bare a-Al2O3, surface Al atom (bonded to 3 O, and to C of the adsorbate; 0.1 Å below the adsorbate-free surface's top heavy atom) beside intact adsorbed GaMe3, coverage 0.90 per nm² / r2SCAN ΔSCF on r2SCAN+rVV10 geometries (remark: its lab check passed, but had no case like this; one small patch, and a learned potential made the glass; partly dissociated, with a bond stretched by over 18%; at best metastable, as a reacted form is lower) / Al 2p3/2 binding energy shift relative to the substrate peak: -0.75 eV / initial-state contribution to the Al 2p3/2 core-level shift relative to the substrate peak: -0.85 eV / final-state contribution to the Al 2p3/2 core-level shift relative to the substrate peak: 0.10 eV
bare Pd(111), Al atom (in C2H6Al; bonded to 2 C, and to 3 Pd of the surface) of the adsorbed product of the step AlMe3 → AlMe2* + Me*, coverage 0.95 per nm² / RPBE ΔSCF on r2SCAN+rVV10 geometries (remark: not checked against measurements; the product may have lower forms) / core-level Al 2p3/2 binding-energy shift (relative to Al bonded to 3 C in gaseous AlMe3, after adding the adsorbate-free surface's work function): -1.57 eV
Ge(100)-(2×1) with every dimer capped by one OH and one H, the OH groups aligned on one side of the row, Al atom (in AlCl2; bonded to 2 Cl, and to 2 O of the surface) of the adsorbed product of the step O-H* + AlCl3 → O-AlCl2* + HCl, coverage 0.78 per nm² / r2SCAN ΔSCF on r2SCAN+rVV10 geometries (remark: not checked against measurements; the product may have lower forms) / Al 2p3/2 CLS relative to Al coordinated to 3 Cl in an isolated AlCl3 molecule: -3.59 eV / initial-state component of the Al 2p3/2 binding energy shift with respect to Al coordinated by 3 Cl atoms in gaseous AlCl3: -2.04 eV / final-state relaxation contribution to the Al 2p3/2 chemical shift from aluminum bonded to 3 chlorine atoms in the free AlCl3 molecule: -1.55 eV
clean AlN(10-10) surface, surface Al atom (bonded to 4 N, and to Zr of the adsorbate; 1.0 Å below the adsorbate-free surface's top heavy atom) beside reacted ZrCp(NMe2)3 (split into C9H17N2Zr (on Al and N) and C2H6N (on Al)), coverage 0.59 per nm² / HSE06 ΔSCF on r2SCAN+rVV10 geometries (remark: its lab check passed, but had no case like this; other products may be lower) / Al 2p3/2 binding energy shift relative to the substrate peak: 0.20 eV